Relaxed structures from a DFT study of Si on Sb's site at the Al core of the 30° Shockley partial in AlSb (F-43m)

They can include metastable forms and reference structures, such as a clean host or a free molecule. Learned potentials proposed many of the starting structures, and made any amorphous part.

The defect in the dipole's cell (Al288Sb287Si, charge -1), relaxed in r2SCAN:
576
Lattice="23.3494 -21.4254 1.0394 22.1577 21.4254 -0.9375 0 0 17.4789" pbc="T T T"
Sb 13.607 10.242 -0.4
Al 16.148 11.123 -0.265
Al 31.299 11.154 -0.316
Sb 18.727 6.68 -0.212
Sb 26.314 6.672 -0.166
Al 21.254 7.563 -0.172
Al 28.824 7.569 -0.226
Sb 21.23 10.239 -0.19
Sb 28.794 10.237 -0.232
Al 23.754 11.13 -0.18
Sb 16.176 13.808 -0.242
Al 18.715 14.692 -0.16
Al 26.283 14.703 -0.172
Sb 23.877 3.107 -0.082
Al 18.79 4.003 -0.139
Al 26.387 3.999 -0.1
Sb 23.761 13.805 -0.145
Sb 18.777 17.372 -0.07
Sb 26.319 17.377 -0.09
Al 16.519 0.435 0.036
Al 21.319 18.278 -0.036
Sb 14.046 -0.471 0.062
Al 24.028 0.435 0.058
Al 31.754 0.415 0.143
Al 14.109 -3.146 0.274
Al 29.283 -3.114 0.28
Sb 31.909 -7.564 0.426
Sb 34.441 -3.902 0.437
Al 11.684 -6.811 0.502
Al 34.434 -6.612 0.533
Sb 11.671 -4.184 0.505
Sb 9.143 -7.62 0.657
Al 6.676 -3.124 0.796
Al 37.013 -3.13 0.858
Sb 6.757 -0.441 1.007
Al 4.29 0.464 1.053
Sb 44.848 -0.464 1.178
Sb 37.252 -0.447 1.205
Al 42.36 0.452 1.231
Sb 4.61 3.132 1.324
Al 7.189 3.987 1.414
Sb 7.24 6.676 1.502
Al 37.613 4.096 1.57
Sb 37.625 6.749 1.64
Al 9.792 7.534 1.694
Al 34.91 0.628 1.785
Sb 12.429 3.053 1.817
Sb 35.103 3.253 1.802
Al 32.587 7.619 1.82
Sb 32.574 10.276 1.845
Al 12.339 11.162 1.761
Al 14.953 3.984 1.946
Sb 14.906 6.67 1.865
Sb 17.426 10.241 1.933
Al 30.152 4.019 2.001
Sb 22.527 6.673 2.021
Sb 30.093 6.689 1.952
Al 17.44 7.56 1.958
Al 25.045 7.562 2.015
Sb 25.014 10.234 2.001
Al 19.959 11.126 1.992
Al 27.531 11.125 1.961
Sb 19.976 13.805 2.026
Sb 27.527 13.792 1.996
Al 22.507 14.698 2.05
Sb 20.079 3.113 2.067
Sb 27.658 3.101 2.086
Al 22.597 3.999 2.087
Sb 22.559 17.374 2.137
Al 25.088 18.285 2.118
Sb 10.366 -0.655 2.171
Sb 25.332 -0.456 2.242
Al 12.752 0.405 2.224
Al 20.249 0.443 2.23
Al 27.849 0.427 2.218
Sb 17.752 -0.452 2.256
Si 32.831 -0.46 2.265
Sb 20.396 -18.294 2.384
Al 22.923 -17.388 2.356
Sb 22.994 -14.711 2.439
Al 22.996 -6.685 2.449
Sb 22.937 -4.012 2.377
Al 17.872 -3.124 2.389
Al 25.458 -3.128 2.388
Al 17.983 -13.796 2.493
Al 25.526 -13.819 2.455
Sb 17.981 -11.13 2.526
Sb 25.553 -11.14 2.484
Al 28.088 -10.253 2.536
Al 20.499 -10.243 2.48
Sb 20.476 -7.572 2.462
Sb 28.087 -7.57 2.505
Al 15.423 -6.696 2.533
Sb 15.372 -4.027 2.465
Sb 30.608 -3.984 2.488
Al 33.099 -2.911 2.522
Al 30.621 -6.667 2.585
Sb 33.163 -11.189 2.689
Al 12.941 -10.285 2.663
Sb 12.93 -7.634 2.69
Sb 35.704 -7.561 2.745
Al 10.401 -3.231 2.669
Al 7.881 -6.737 2.858
Sb 7.891 -4.083 2.937
Al 38.252 -6.711 2.97
Sb 38.301 -4.022 3.053
Al 40.862 -3.149 3.156
Sb 3.056 -0.458 3.231
Al 8.181 0.419 3.174
Al 0.572 0.456 3.29
Sb 41.047 -0.465 3.38
Al 38.568 0.493 3.408
Sb 8.49 3.076 3.598
Sb 38.799 3.151 3.734
Al 11.072 3.9 3.935
Sb 11.071 6.61 3.91
Al 36.374 7.616 3.851
Al 33.809 4.127 3.986
Sb 33.849 6.774 4
Al 13.604 7.543 4.025
Sb 13.608 10.244 3.97
Al 31.308 11.15 4.045
Al 28.826 7.575 4.141
Sb 28.798 10.243 4.136
Al 16.146 11.132 4.105
Sb 16.167 13.821 4.13
Al 31.639 0.432 4.223
Sb 16.262 3.105 4.169
Sb 31.383 3.108 4.194
Al 18.788 3.997 4.232
Sb 18.725 6.675 4.158
Sb 26.317 6.674 4.199
Al 21.252 7.56 4.198
Sb 21.23 10.237 4.179
Al 23.755 11.128 4.19
Sb 23.766 13.804 4.224
Al 18.709 14.698 4.21
Al 26.289 14.703 4.197
Sb 23.876 3.107 4.282
Al 26.384 4.001 4.257
Sb 18.764 17.379 4.3
Sb 26.333 17.377 4.277
Al 21.307 18.28 4.332
Sb 21.539 -0.453 4.416
Sb 29.118 -0.452 4.432
Al 16.454 0.435 4.419
Al 24.043 0.436 4.405
Sb 24.161 -18.291 4.534
Al 21.657 -3.124 4.549
Sb 13.957 -0.473 4.471
Al 19.164 -17.382 4.586
Al 26.707 -17.392 4.554
Sb 26.781 -14.713 4.641
Al 21.74 -13.815 4.631
Sb 24.267 -7.576 4.642
Al 19.207 -6.687 4.646
Sb 19.148 -4.016 4.576
Sb 26.746 -4.016 4.595
Al 14.1 -3.142 4.648
Al 29.274 -3.123 4.629
Sb 19.216 -14.708 4.667
Al 29.327 -13.837 4.716
Sb 21.756 -11.14 4.662
Sb 29.358 -11.15 4.733
Al 24.282 -10.252 4.664
Al 16.719 -10.247 4.721
Sb 16.695 -7.581 4.708
Al 26.796 -6.692 4.674
Sb 14.212 -11.158 4.823
Sb 31.909 -7.566 4.795
Sb 34.438 -3.909 4.767
Al 31.899 -10.264 4.85
Al 11.655 -6.723 4.873
Al 34.436 -6.62 4.893
Sb 11.617 -4.062 4.878
Sb 9.141 -7.615 5.022
Al 6.701 -3.144 5.161
Al 37.002 -3.148 5.238
Sb 6.86 -0.464 5.331
Al 4.371 0.453 5.402
Sb 44.785 -0.459 5.547
Sb 37.308 -0.464 5.589
Al 42.286 0.455 5.606
Sb 4.626 3.127 5.688
Al 7.198 3.989 5.772
Sb 7.244 6.677 5.866
Al 37.622 4.106 5.959
Sb 37.626 6.757 6.023
Al 35.046 0.717 6.132
Al 9.796 7.533 6.063
Al 12.339 11.164 6.13
Sb 12.41 3.049 6.188
Sb 35.09 3.32 6.182
Sb 14.902 6.662 6.237
Al 32.579 7.625 6.206
Sb 32.571 10.281 6.215
Al 14.944 3.973 6.32
Sb 30.087 6.688 6.321
Al 17.436 7.555 6.327
Sb 17.426 10.238 6.298
Al 27.532 11.122 6.332
Sb 20.084 3.113 6.435
Al 30.128 4.017 6.374
Sb 22.529 6.672 6.39
Al 25.048 7.559 6.383
Sb 25.015 10.231 6.371
Al 19.959 11.124 6.359
Sb 19.978 13.803 6.389
Sb 27.525 13.789 6.369
Al 22.509 14.698 6.415
Sb 27.636 3.106 6.455
Al 22.601 3.998 6.457
Sb 22.562 17.375 6.497
Al 25.091 18.287 6.48
Sb 17.77 -0.455 6.597
Sb 25.3 -0.462 6.609
Sb 32.778 -0.467 6.588
Al 12.648 0.401 6.636
Al 20.264 0.442 6.583
Al 27.802 0.436 6.581
Al 22.911 -17.391 6.728
Sb 22.931 -4.015 6.748
Sb 20.378 -18.296 6.76
Sb 22.986 -14.714 6.81
Al 25.519 -13.822 6.825
Sb 20.472 -7.572 6.834
Al 22.992 -6.688 6.82
Sb 15.376 -4.032 6.827
Al 17.875 -3.126 6.751
Al 25.45 -3.132 6.757
Al 17.984 -13.793 6.869
Sb 17.98 -11.127 6.899
Sb 25.546 -11.143 6.853
Al 28.082 -10.263 6.907
Al 20.498 -10.243 6.852
Sb 28.076 -7.581 6.876
Al 15.426 -6.7 6.896
Sb 30.574 -4.008 6.861
Al 33.12 -3.125 6.932
Al 12.94 -10.288 7.016
Sb 12.93 -7.636 7.02
Al 30.61 -6.692 6.958
Sb 33.164 -11.19 7.059
Sb 35.702 -7.558 7.114
Al 10.394 -3.238 7.128
Al 7.88 -6.743 7.23
Al 38.247 -6.699 7.348
Sb 7.883 -4.089 7.323
Sb 38.288 -4.007 7.444
Al 40.853 -3.141 7.531
Sb 10.421 -0.648 7.564
Sb 3.077 -0.454 7.56
Al 8.049 0.443 7.578
Al 0.588 0.456 7.621
Sb 40.999 -0.456 7.777
Al 38.5 0.489 7.899
Sb 8.467 3.089 7.971
Sb 38.778 3.153 8.132
Al 36.364 7.625 8.234
Al 11.064 3.893 8.312
Sb 11.066 6.605 8.282
Sb 13.608 10.242 8.338
Al 33.816 4.113 8.421
Sb 33.842 6.767 8.377
Al 13.601 7.541 8.395
Al 31.3 11.152 8.414
Sb 16.273 3.103 8.538
Sb 18.729 6.678 8.526
Al 28.824 7.566 8.518
Sb 21.231 10.238 8.548
Sb 28.794 10.234 8.507
Al 16.147 11.126 8.47
Sb 16.175 13.813 8.491
Sb 31.365 3.137 8.57
Al 18.793 4.001 8.6
Al 26.382 3.999 8.64
Sb 26.313 6.671 8.571
Al 21.256 7.561 8.568
Al 23.756 11.128 8.559
Sb 23.762 13.804 8.593
Al 18.716 14.695 8.574
Al 26.284 14.702 8.567
Sb 26.319 17.376 8.647
Al 31.509 0.477 8.748
Sb 23.874 3.105 8.657
Sb 18.778 17.374 8.658
Al 21.319 18.28 8.695
Sb 14.05 -0.471 8.802
Sb 21.522 -0.453 8.792
Sb 29.036 -0.467 8.794
Al 16.524 0.435 8.776
Al 24.028 0.434 8.783
Sb 24.165 -18.293 8.896
Al 26.711 -17.395 8.916
Sb 19.141 -4.013 8.947
Al 21.652 -3.124 8.921
Al 19.146 -17.386 8.964
Sb 19.211 -14.711 9.041
Sb 26.782 -14.716 9.006
Al 21.735 -13.819 9.003
Sb 21.753 -11.143 9.033
Al 24.279 -10.256 9.035
Sb 24.262 -7.581 9.013
Al 19.201 -6.685 9.018
Al 26.79 -6.7 9.046
Sb 26.733 -4.024 8.965
Al 14.11 -3.146 9.014
Al 29.259 -3.134 9.014
Al 29.329 -13.845 9.084
Sb 29.357 -11.157 9.103
Al 16.713 -10.245 9.094
Sb 16.688 -7.578 9.08
Sb 14.2 -11.142 9.195
Al 31.897 -10.27 9.22
Sb 31.905 -7.573 9.169
Al 11.685 -6.813 9.24
Sb 11.672 -4.186 9.244
Sb 34.46 -3.934 9.19
Al 34.438 -6.641 9.275
Sb 9.143 -7.622 9.39
Al 6.676 -3.125 9.533
Al 37.017 -3.072 9.635
Sb 6.757 -0.442 9.743
Al 4.29 0.464 9.786
Sb 44.841 -0.462 9.893
Al 42.35 0.453 9.943
Sb 37.152 -0.399 10.052
Sb 4.611 3.132 10.062
Al 7.189 3.986 10.152
Sb 7.24 6.675 10.242
Al 37.569 4.094 10.354
Sb 37.621 6.749 10.396
Al 9.793 7.533 10.434
Al 12.341 11.157 10.502
Sb 12.429 3.053 10.557
Sb 35.065 3.266 10.573
Sb 14.907 6.67 10.605
Al 32.573 7.645 10.572
Sb 32.567 10.297 10.583
Al 14.954 3.984 10.685
Sb 30.088 6.687 10.7
Al 17.441 7.559 10.696
Sb 17.427 10.241 10.667
Sb 25.015 10.232 10.742
Al 19.96 11.126 10.729
Al 27.534 11.122 10.703
Sb 27.527 13.79 10.736
Sb 20.082 3.112 10.808
Sb 27.646 3.108 10.834
Al 22.6 3.997 10.831
Al 30.143 4.015 10.786
Sb 22.53 6.671 10.762
Al 25.048 7.559 10.758
Sb 19.977 13.805 10.761
Al 22.507 14.699 10.786
Sb 10.366 -0.656 10.918
Sb 32.723 -0.459 10.934
Sb 22.558 17.375 10.871
Al 25.087 18.285 10.854
Sb 17.76 -0.451 10.997
Sb 25.295 -0.462 10.987
Al 12.754 0.405 10.963
Al 20.26 0.442 10.972
Al 27.793 0.437 10.979
Sb 20.389 -18.296 11.122
Al 22.916 -17.391 11.092
Sb 22.93 -4.016 11.118
Al 17.874 -3.123 11.129
Al 25.449 -3.133 11.133
Sb 22.99 -14.715 11.177
Al 17.976 -13.795 11.241
Al 25.522 -13.826 11.194
Sb 25.545 -11.148 11.223
Al 20.497 -10.244 11.221
Sb 20.472 -7.573 11.202
Sb 28.069 -7.589 11.246
Al 22.991 -6.688 11.19
Sb 15.374 -4.025 11.204
Sb 30.555 -4.022 11.238
Sb 17.979 -11.129 11.268
Al 28.08 -10.268 11.276
Al 15.424 -6.694 11.273
Al 30.601 -6.701 11.33
Al 33.077 -3.091 11.297
Sb 33.164 -11.191 11.43
Al 12.94 -10.281 11.406
Sb 12.93 -7.63 11.429
Al 10.4 -3.234 11.408
Al 35.037 0.724 11.374
Sb 35.712 -7.568 11.489
Al 7.881 -6.74 11.595
Al 38.26 -6.71 11.707
Sb 7.89 -4.085 11.675
Sb 38.321 -4.027 11.789
Al 40.882 -3.148 11.894
Al 8.177 0.418 11.914
Sb 3.056 -0.457 11.961
Al 0.572 0.457 12.012
Sb 41.127 -0.475 12.114
Al 38.64 0.412 12.184
Sb 8.489 3.075 12.338
Sb 38.8 3.105 12.474
Sb 11.071 6.609 12.649
Al 36.365 7.629 12.599
Al 11.071 3.899 12.675
Sb 33.83 6.827 12.749
Sb 13.609 10.242 12.713
Al 33.861 4.191 12.771
Al 13.604 7.542 12.766
Al 16.149 11.126 12.841
Al 31.306 11.157 12.79
Sb 16.263 3.105 12.909
Sb 31.427 3.109 12.948
Sb 18.726 6.676 12.897
Sb 26.319 6.673 12.945
Al 21.253 7.561 12.938
Al 28.83 7.57 12.895
Sb 21.23 10.238 12.918
Sb 28.799 10.24 12.88
Al 23.755 11.129 12.929
Sb 16.174 13.812 12.864
Al 18.714 14.693 12.949
Al 26.288 14.704 12.936
Sb 23.879 3.107 13.03
Al 18.788 3.998 12.972
Al 26.387 3.999 13.016
Sb 23.764 13.805 12.963
Sb 18.775 17.371 13.039
Sb 26.33 17.379 13.016
Al 21.314 18.279 13.071
Sb 13.959 -0.472 13.21
Sb 21.544 -0.451 13.167
Sb 29.036 -0.461 13.194
Al 16.457 0.435 13.158
Al 24.048 0.437 13.17
Al 31.532 0.419 13.162
Sb 24.161 -18.291 13.268
Al 19.145 -17.391 13.324
Al 26.706 -17.393 13.291
Sb 19.149 -4.014 13.317
Sb 26.733 -4.024 13.339
Al 21.658 -3.123 13.293
Sb 19.217 -14.714 13.405
Sb 26.782 -14.714 13.38
Al 21.737 -13.819 13.371
Sb 21.754 -11.143 13.402
Al 24.279 -10.255 13.405
Sb 16.697 -7.575 13.448
Sb 24.261 -7.58 13.383
Al 19.209 -6.684 13.387
Al 26.789 -6.699 13.418
Al 14.101 -3.141 13.387
Al 29.257 -3.127 13.393
Al 29.327 -13.838 13.456
Sb 29.359 -11.15 13.473
Al 16.721 -10.241 13.463
Sb 31.913 -7.566 13.537
Sb 34.475 -3.914 13.533
Sb 14.214 -11.146 13.565
Al 31.9 -10.265 13.591
Al 11.655 -6.722 13.613
Al 34.445 -6.623 13.636
Sb 11.618 -4.061 13.618
Sb 9.14 -7.61 13.764
Al 6.699 -3.145 13.9
Al 37.06 -3.115 13.974
Al 35.099 0.714 14.003
Sb 6.853 -0.464 14.07
Al 4.363 0.453 14.14
Sb 44.826 -0.463 14.287
Al 42.34 0.452 14.339
Sb 37.427 -0.48 14.387
Sb 4.623 3.127 14.427
Al 7.196 3.989 14.511
Sb 7.244 6.677 14.606
Al 37.605 4.096 14.674
Sb 37.635 6.751 14.753
Al 9.796 7.533 14.803
Sb 12.409 3.049 14.928
Sb 35.122 3.238 14.889
Al 12.338 11.167 14.872
Sb 14.902 6.661 14.977
Al 32.573 7.644 14.957
Sb 17.425 10.237 15.038
Sb 32.568 10.296 14.965
Al 14.943 3.973 15.06
Al 30.162 3.994 15.129
Sb 22.529 6.673 15.131
Sb 30.094 6.673 15.072
Al 17.436 7.555 15.066
Al 25.047 7.561 15.126
Sb 25.014 10.233 15.111
Al 19.959 11.124 15.1
Al 27.531 11.125 15.072
Sb 19.978 13.802 15.133
Sb 27.523 13.791 15.109
Sb 20.083 3.114 15.177
Sb 27.657 3.105 15.206
Al 22.6 3.999 15.2
Al 22.508 14.698 15.156
Sb 22.562 17.375 15.241
Al 25.091 18.287 15.222
Sb 17.77 -0.454 15.338
Sb 32.976 -0.373 15.32
Al 20.263 0.444 15.328
Sb 25.316 -0.457 15.379
Al 12.647 0.402 15.374
Al 27.826 0.435 15.384
Sb 20.388 -18.295 15.49
Al 22.915 -17.389 15.464
Sb 22.991 -14.712 15.548
Sb 22.933 -4.013 15.491
Al 17.875 -3.124 15.492
Al 25.452 -3.129 15.506
Al 17.986 -13.791 15.603
Al 25.523 -13.818 15.564
Sb 17.984 -11.125 15.638
Sb 25.551 -11.139 15.593
Al 28.086 -10.256 15.647
Al 20.501 -10.24 15.592
Sb 20.475 -7.57 15.575
Sb 28.085 -7.573 15.615
Al 15.426 -6.697 15.636
Al 22.994 -6.685 15.562
Sb 15.377 -4.029 15.568
Sb 30.595 -3.988 15.602
Al 33.126 -3.035 15.645
Al 30.618 -6.672 15.694
Sb 33.165 -11.19 15.799
Al 12.939 -10.281 15.757
Sb 12.931 -7.631 15.761
Sb 35.704 -7.555 15.861
Al 10.393 -3.238 15.867
Al 7.879 -6.742 15.973
Al 38.257 -6.718 16.084
Sb 7.881 -4.088 16.064
Sb 38.314 -4.036 16.17
Al 40.871 -3.148 16.272
Sb 10.417 -0.647 16.295
Sb 3.08 -0.454 16.308
Al 8.045 0.443 16.317
Al 0.593 0.456 16.375
Sb 41.094 -0.471 16.521
Al 38.622 0.483 16.574
Sb 8.465 3.088 16.711
Sb 38.807 3.15 16.837
Sb 11.066 6.605 17.022
Al 36.369 7.626 16.953
Al 11.062 3.893 17.052
Al 33.847 4.087 17.083
Sb 33.857 6.747 17.103
Al 13.6 7.541 17.134
Sb 16.27 3.103 17.277
Sb 31.412 3.084 17.319
Sb 21.521 -0.452 17.538
Sb 24.166 -18.291 17.636
Sb 29.188 -0.443 17.551
Al 19.164 -17.381 17.696
Al 26.712 -17.393 17.656
Sb 26.784 -14.714 17.746
Al 21.743 -13.813 17.741
Sb 19.141 -4.013 17.688
Sb 26.754 -4.01 17.704
Al 21.652 -3.123 17.662
Sb 19.221 -14.706 17.774
Al 29.331 -13.841 17.824
Sb 29.36 -11.152 17.842
Sb 21.76 -11.138 17.772
Al 16.715 -10.244 17.831
Al 24.286 -10.248 17.775
Sb 16.689 -7.577 17.819
Sb 24.273 -7.573 17.752
Al 19.202 -6.683 17.757
Al 26.801 -6.686 17.785
Sb 14.203 -11.141 17.932
Al 31.899 -10.262 17.959
